Computed values

hexagonal Ta6AlSnC4 in P-6m2 by PET-OMAD-S (machine-learned potential) (remark: without LO-TO splitting) => top optical phonon 643 cm-1
hexagonal Tl3Cl2Br in P-6m2 by MACE-MPA-0 (machine-learned potential) (remark: without LO-TO splitting) => top optical phonon 180 cm-1
cubic Al2Ru in Fm-3m by LDA (remark: without LO-TO splitting) => top optical phonon 331 cm-1
Cs4SnS4 in P-43m by PET-MAD-S 1.6 (machine-learned potential) (remark: without LO-TO splitting) => top optical phonon 318 cm-1